Calculated properties

Within PBE, the (10-10) surface plane of wurtzite zinc sulphide (13.3 Å slab) is found to have a mean nearest-neighbor separation of 2.311 angstrom, a separation of the film's two opposite outermost atomic planes of 11.42 angstrom and a shortest nearest-neighbor distance of 2.224 angstrom.

Ti2NbAl9 in P-1 was studied in r2SCAN, where its density of states within about 0.4 eV of the Fermi energy equals 0.337 states/eV per atom.